crystal; system; functional; remark; result
hydroxylated α-cristobalite SiO2(101) (single silanols, 4.9 OH/nm²); "N atom (in C12H31MoN4; bonded to 2 C and Mo; N-C 1.45 Å, N-Mo 1.97 Å) of the adsorbed product of the step O-H* + Mo(NtBu)2(NMe2)2 → O-Mo(NtBu)(NHtBu)(NMe2)2*, adsorption density 0.61 nm⁻²"; r2SCAN ΔSCF on r2SCAN+rVV10 geometries; "its lab check passed, but had no case like this; the product may have lower forms"; N 1s core-level binding energy (CLBE, from the surface's pre-adsorption vacuum level, aligned to one measured peak) 403.39 eV
Ru(0001), with a quarter layer of O in hcp hollows (2×2); N atom (bonded to 3 C) of intact adsorbed NEt3, coverage 0.99 per nm²; r2SCAN ΔSCF on r2SCAN+rVV10 geometries; its lab check passed, but had no case like this; N 1s binding energy (referenced to the Fermi level, calibrated to one measured line) 398.67 eV
a-Si3N4 surface at coverages of 4.3 nm⁻² for NH2 and 4.3 nm⁻² for NH; "surface N atom (bonded to 2 H, and to C of the adsorbate; 0.9 Å above the adsorbate-free surface's top heavy atom) beside reacted CO2 (turned into CH2NO2 (with NH2 from the slab, on Si)), adsorption density 0.86 nm⁻²"; PBEsol ΔSCF on r2SCAN+rVV10 geometries; "its lab check passed, but had no case like this; one small patch, and a learned potential made the glass; the surface is metastable, as it has a lower form; other products may be lower"; "N 1s core-level binding energy (CLBE, from the surface's pre-adsorption vacuum level, aligned to one measured peak) 404.91 eV; N 1s CLS relative to the substrate component 3.75 eV"